{"compound": "Ag3ScAs2O8", "space_group": "C2/m, #12", "system": "+2.4% biaxial strain parallel to (100)", "method": "v2-sregTM", "remark": "doubtful", "hole mass (harmonic mean over directions) [m_e]": 3.830}
{"compound": "carbon dioxide", "space_group": "Pnma, #62", "method": "rVV10", "hole mass (harmonic mean over directions) [m_e]": 3.618}